ZnGaInO₄ in #160, H substituting for Ga, substituted fraction x = 1/4; DFT-r2SCAN; substitution energy 6.21 eV
SnNiNb in #194, In substituting for Sn, substituted fraction x = 1/12; DFT-r2SCAN; substitution energy 0.21 eV
ZnNi₁₄Nb in #123, Ru substituting for Ni (site 4 of 5), substituted fraction x = 1/28; r2SCAN+rVV10; substitution energy 0.55 eV
D019 GaFe₃, Cu substituting for Fe, substituted fraction x = 1/18; DFT-PBEsol; substitution energy 0.29 eV
Sn₃TaS₄Se₄ in #6, Cl substituting for Se (site 1 of 3), substituted fraction x = 1/8; PET-OMat-S (machine-learned potential) (remark: doubtful: it includes the strain energy of another functional's geometry); substitution energy -1.08 eV
HfNi3Zn2 in P-3m1, In substituting for Zn (next to 3 Hf, 8 Ni and 3 Zn), 1 in 12; DFT-HSE06 (remark: doubtful); substitution energy 0.16 eV
CuPdHf in #129, Ag substituting for Pd, substituted fraction x = 1/8; GAM; substitution energy 1.35 eV
MoW₃S₂Se₄Te₂ in #156, As substituting for Se (site 3 of 4), substituted fraction x = 1/12; r2SCAN+D3(BJ); substitution energy 1.47 eV
GeBi₄Te₇ in #164, Ir substituting for Bi (site 2 of 2), substituted fraction x = 1/12; optB88-vdW; substitution energy 1.25 eV
K2PbSeTe in P-1, Au substituting for Pb, 1 in 6; r2SCAN+rVV10; substitution energy 1.24 eV
AlMoTa₂N₂ in #129, Zn substituting for Al, substituted fraction x = 1/8; DFT-HSE06 (remark: doubtful); substitution energy 0.23 eV
Ga₂TiHf in #123, Sc substituting for Hf, substituted fraction x = 1/8; DFT-PBEsol; substitution energy -0.19 eV
Pb₂Pt in #140, Ag substituting for Pb, substituted fraction x = 1/16; r2SCAN+rVV10; substitution energy 0.34 eV
Pt₂Si in #157, Au substituting for Pt (11-fold site), substituted fraction x = 1/18; DFT-HSE06; substitution energy 0.82 eV
BC8 Si, substitutional Mg, substituted fraction x = 1/64; r2SCAN+rVV10+SOC (remark: doubtful: it includes the strain energy of another functional's geometry); substitution energy 1.25 eV
Pt5Se8Te2 in P-1, Cl substituting for Se (site 1 of 4), 1 in 16; r2SCAN+D3(BJ); substitution energy 0.34 eV
β-Li3TaO4 in C2/c, V substituting for Ta, 1 in 4; DFT-HSE06 (remark: doubtful: it includes the strain energy of another functional's geometry); substitution energy 1.97 eV
ilmenite-type SnZnO₃, Ru substituting for Zn, substituted fraction x = 1/8; DFT-PBEsol; substitution energy 3.11 eV
chalcopyrite ZnGeAs₂ in #122, Bi substituting for As, substituted fraction x = 1/16; MACE-MPA-0 (machine-learned potential); substitution energy 1.01 eV
L12 Ni₃Mn, W substituting for Ni, substituted fraction x = 1/24; DFT-r2SCAN (remark: doubtful: it includes the strain energy of another functional's geometry); substitution energy 1.16 eV
cubic Y₂O₃, Ba substituting for Y (site 1 of 2), substituted fraction x = 1/16; DFT-r2SCAN; substitution energy 5.75 eV
Pb₃O₄ in #55, Na substituting for Pb (site 1 of 2), substituted fraction x = 1/12; DFT-PBEsol; substitution energy 2.18 eV
SnZrHf₂Se₈ in #156, Al substituting for Sn, substituted fraction x = 1/4; PET-OMat-S+D3(BJ) (machine-learned potential); substitution energy -0.54 eV
Y₄AsSe₃ in #139, Zr substituting for Y (next to 2 As and 4 Se), substituted fraction x = 1/16; TM (remark: doubtful: it includes the strain energy of another functional's geometry); substitution energy 1.60 eV